| Compound | Space group | Case | Theory | Remark | Result |
|---|---|---|---|---|---|
| In$_{2}$SrSe$_{4}$ | #70 | native indium interstitial (In$_{i}$) | r2SCAN+rVV10 with HSE06 band edges | further charges may be stable | 0–0 transition energy for electron capture starting from charge state +3 2.16 eV; relaxation energy E$_{rel}$ (electron capture, initial charge +3) 1.02 eV; average phonon energy for electron capture in charge state +3 14 meV; Huang–Rhys factor (lower bound) for electron capture in the +3 charge state 72.2; classical barrier for nonradiative electron capture in the +3 charge state 0.32 eV; PL peak position for radiative electron capture by the +3 charge state 1.14 eV |
| HfNbS4 | C2/m | - | r2SCAN+rVV10 | - | calculated monolayer energy gap 0.00 eV |
| (001) SnCdGeAsP surface | #1 | outermost layer half a plane of Cd, subsurface SnAs and, on the other side, outermost layer half a plane of Cd, subsurface GeP | DFT (r2SCAN) | - | mean E$_{surf}$ 0.57 J/m2; average isotropic surface stress (positive = tensile) -0.3 N/m |
| ordered Cd$_{0.2}$Zn$_{0.8}$Se | #119 | cadmium-site vacancy (V$_{Cd}$), in the growth that favours it most | r2SCAN with HSE06 band edges | - | defect formation energy ΔH$_{D}$,q (q = +2, E$_{F}$ = E$_{V}$) 1.39 eV; defect formation energy ΔH$_{D}$,q (q = +1, E$_{F}$ = E$_{V}$) 2.10 eV; defect formation energy ΔH$_{D}$,q (q = 0, E$_{F}$ = E$_{V}$) 2.17 eV; defect formation energy ΔH$_{D}$,q (q = -1, E$_{F}$ = E$_{V}$) 2.22 eV; defect formation energy ΔH$_{D}$,q (q = -2, E$_{F}$ = E$_{V}$) 3.16 eV |
| In$_{3.833}$Sc$_{2.167}$WO$_{12}$ | #148 | disordered solid solution | hybrid DFT (HSE06) | - | calculated SOC-corrected band gap 4.32 eV |
| SnMnSb$_{2}$O$_{8}$ | #65 | - | DFT (r2SCAN) | - | calculated bandgap 0.00 eV |
| (0001) Pt$_{3}$MnO$_{8}$ surface | #166 | outermost layer 4 O, subsurface MnPt$_{3}$, from the bulk band edges | hybrid DFT (HSE06) | - | EA 5.71 eV |
| Zn$_{4}$P$_{6}$ON$_{12}$ | #217 | aluminum dopant on a zinc site (Al$_{Zn}$), in equilibrium with the phases into which the crystal would decompose | r2SCAN with HSE06 band edges | - | defect formation energy ΔH$_{D}$,q (q = +1, E$_{F}$ = E$_{V}$) -0.94 eV; defect formation energy ΔH$_{D}$,q (q = 0, E$_{F}$ = E$_{V}$) 2.77 eV; defect formation energy ΔH$_{D}$,q (q = -1, E$_{F}$ = E$_{V}$) 6.51 eV |
| (11$\bar{2}$2) WPdBaO$_{6}$ surface | #149 | outermost layer O, subsurface 2 O, from the bulk band edges | DFT (r2SCAN) | - | IP 6.51 eV |
| FeCrP | #62 | - | DFT (r2SCAN) | - | magnetic moment per atom 0.00 μB/atom |
| SnIrS3 | P21/m | - | r2SCAN+rVV10 | - | work function W of the 2D sheet 5.56 eV; layer thickness between outermost atomic planes 5.90 Å; interlayer spacing in the crystal 8.63 Å; minimum interlayer atom–atom distance 3.58 Å |
| MgAl2Se4 | R-3m | interstitial Al | r2SCAN+rVV10 with HSE06 band edges | further charges may be stable | 0–0 transition energy for electron capture starting from charge state +2 1.40 eV; relaxation energy E$_{rel}$ (electron capture, initial charge +2) 0.68 eV; average phonon energy for electron capture in charge state +2 33 meV; Huang–Rhys factor (lower bound) for electron capture in the +2 charge state 20.8; classical barrier for nonradiative electron capture in the +2 charge state 0.20 eV; PL peak position for radiative electron capture by the +2 charge state 0.73 eV |
| Cu2HgSiTe3Se | Cm | Cr on Cu's site, in the growth that favours it most | r2SCAN+rVV10 with HSE06 band edges | further charges may be stable | defect formation energy ΔH$_{D}$,q (q = +1, E$_{F}$ = E$_{V}$) 1.17 eV; defect formation energy ΔH$_{D}$,q (q = 0, E$_{F}$ = E$_{V}$) 1.64 eV |
| C$_{15}$H$_{13}$ClN$_{2}$O$_{2}$S | #2 | oxygen-site vacancy (V$_{O}$), site 2i at 0.34 0.94 0.33, in equilibrium with the phases into which the crystal would decompose | r2SCAN+rVV10 with HSE06 band edges | Its formation energy is below zero at every Fermi level, so either the crystal takes up this defect in bulk, or a competing phase that would limit it isn't listed | ΔH$_{f}$ (E$_{F}$ = E$_{VBM}$ + E$_{g}$/2) -1.05 eV |
| TaAlO$_{4}$ | #60 | native oxygen interstitial (O$_{i}$), in the growth that favours it most | r2SCAN with HSE06 band edges | - | defect formation energy ΔH$_{D}$,q (q = +2, E$_{F}$ = E$_{V}$) 1.85 eV; defect formation energy ΔH$_{D}$,q (q = +1, E$_{F}$ = E$_{V}$) 2.60 eV; defect formation energy ΔH$_{D}$,q (q = 0, E$_{F}$ = E$_{V}$) 3.83 eV; defect formation energy ΔH$_{D}$,q (q = -1, E$_{F}$ = E$_{V}$) 7.32 eV; defect formation energy ΔH$_{D}$,q (q = -2, E$_{F}$ = E$_{V}$) 10.13 eV |
| Mg$_{3}$BN$_{3}$ | #123 | magnesium-site vacancy (V$_{Mg}$), site 2h at 0.5 0.5 0.26 | r2SCAN with HSE06 band edges | further charges may be stable | 0–0 transition energy for electron capture starting from charge state -1 0.30 eV; relaxation energy E$_{rel}$ (electron capture, initial charge -1) 0.57 eV; average phonon energy for electron capture in charge state -1 58 meV; Huang–Rhys factor (lower bound) for electron capture in the -1 charge state 9.8; classical barrier for nonradiative electron capture in the -1 charge state 0.03 eV |
| (100) Ga$_{3}$Pd$_{5}$ surface | #55 | outermost layer Pd, subsurface Ga | DFT (r2SCAN) | - | perpendicular relaxation of the outermost palladium atoms away from the slab's central plane -0.23 Å |
| BiCaCsO$_{3}$ | #11 | - | r2SCAN+rVV10 | - | calculated bandgap 2.77 eV |
| ordered Mg$_{0.8}$Cd$_{0.2}$S | #119 | magnesium antisite on the cadmium site (Mg$_{Cd}$) | hybrid DFT (HSE06) | - | E(+2/0) - E$_{VBM}$ 0.00 eV; E$_{CBM}$ - E(+2/0) 3.74 eV |
| CaCN$_{2}$ | #166 | lanthanum dopant on a calcium site (La$_{Ca}$) | r2SCAN with HSE06 band edges | further charges may be stable | zero-phonon line (ZPL) for hole capture at q = -1 3.82 eV; Franck–Condon relaxation energy on hole trapping by the -1 charge state 1.07 eV; average vibrational quantum for hole capture by a center of charge -1 94 meV; lower limit of the Huang-Rhys parameter for hole capture at q = -1 11.4; crossing-point barrier for nonradiative multiphonon hole capture by the center in charge state -1 1.76 eV; peak emission energy E$_{em}$ for hole capture at charge -1 (if radiative) 2.75 eV |
| BaAg2MgV2O8 | P-3 | (0001) surface, ending in half a plane of Ba over O | DFT (r2SCAN) | - | surface energy σ 0.65 J/m2 |
| (010) GaInZnO$_{4}$ surface | #63 | outermost layer 2 O, subsurface ZnGa | DFT (r2SCAN) | - | surface energy σ 1.30 J/m2 |
| (100) MoK$_{2}$OCl$_{5}$ surface | #62 | outermost layer half a plane of Cl, subsurface Cl, from the bulk band edges | r2SCAN+rVV10 | - | IP 6.64 eV |
| zincblende Si$_{0.5}$Ge$_{0.5}$ | - | carbon dopant on a silicon site complexed with hydrogen at an interstitial site (C$_{Si}$–H$_{i}$), an ordered alloy | hybrid DFT (HSE06) | C_Si–H_i(-1) can rearrange into a lower defect; C_Si–H_i can rearrange into a lower defect | total spin moment for q = -1 0 μ_B |
| LiNbO3-type TiZnO$_{3}$ | #161 | fluorine dopant on an oxygen site (F$_{O}$) | r2SCAN with HSE06 band edges | further charges may be stable | unpaired electron number in the q = +1 state 0.00; unpaired electron number in the q = 0 state 1 |
| cubic Y2O3 | Ia-3 | interstitial Au, in the growth that favours it most | r2SCAN with HSE06 band edges | further charges may be stable | ΔH$_{f}$ (E$_{F}$ = E$_{VBM}$ + E$_{g}$/2) 4.68 eV |
| (010) ErNaCl$_{4}$ surface | #13 | outermost layer 2 Cl, subsurface Na | r2SCAN+rVV10 | - | perpendicular relaxation of the outermost chlorine atoms away from the slab's central plane 0.03 Å |
| ordered Ga$_{0.5}$Al$_{0.5}$N | #156 | gallium-site vacancy (V$_{Ga}$) | r2SCAN with HSE06 band edges | - | unpaired electron number in the q = +3 state 0.00; unpaired electron number in the q = +1 state 0.00; unpaired electron number in the q = 0 state 3; unpaired electron number in the q = -1 state 2; unpaired electron number in the q = -2 state 1; unpaired electron number in the q = -3 state 0.00 |
| ordered AgIn$_{0.5}$Ga$_{0.5}$S$_{2}$ | #82 | magnesium dopant on a gallium site (Mg$_{Ga}$), in the growth that favours it most | r2SCAN with HSE06 band edges | - | defect formation energy ΔH$_{D}$,q (q = 0, E$_{F}$ = E$_{V}$) 1.23 eV; defect formation energy ΔH$_{D}$,q (q = -1, E$_{F}$ = E$_{V}$) 1.33 eV |
| (10$\bar{1}$0) V$_{6}$C$_{5}$ surface | #151 | outermost layer V$_{2}$C$_{5}$, subsurface 4 V | DFT (r2SCAN) | - | workfunction 3.85 eV |
| Ca3Ga2N4 | C2/c | N vacancy, site 8f at 0.12 0.33 0.02 | r2SCAN with HSE06 band edges | further charges may be stable | unpaired electron number in the q = +3 state 0.00; unpaired electron number in the q = +2 state 1; unpaired electron number in the q = +1 state 0.00; unpaired electron number in the q = -1 state 0.00 |
| (001) Mg$_{4}$CuO$_{5}$ surface | #139 | outermost layer MgO, subsurface CuO and, on the other side, outermost layer MgO, subsurface MgO, MgO and CuO | DFT (r2SCAN) | - | mean E$_{surf}$ 1.05 J/m2; average isotropic surface stress (positive = tensile) 3.3 N/m |